Simulation summary

## Pd3PtNi6 (Pm)
hybrid DFT (HSE06) results
remark: doubtful: the cells may be in different spin or electronic states, so their differences needn't come from the stated change
magnetic moment: 0.73 μB/atom

## URuGa (P-62m)
DFT (PBEsol) results
magnetic moment: 0.48 μB/atom